DFT results

Within HSE06, RuW₂Ta₃(110) in P4/mmm (film thickness 4.5 Å) (remark: doubtful) is found to have a density of states within about 0.2 eV of the Fermi level of 0.815 states/eV per atom.

A (100)-cut slab of Hg₅Mn₂ (with a thickness of about 10 Å) was studied in PBEsol, where its density of states within about 0.2 eV of the Fermi level equals 0.618 states/eV per atom, its spin polarisation near the Fermi level equals -44.82 % and its largest spin moment on one atom equals 3.940 μB.

Within HSEsol, Sn₃Pd₂PtY₃ in P6̄2m is found to have a density of states within about 0.2 eV of the Fermi level of 0.274 states/eV per atom.

Within r2SCAN, CuAl(010) in P2₁/m (film thickness 8.0 Å) is found to have a density of states within about 0.2 eV of the Fermi level of 0.317 states/eV per atom.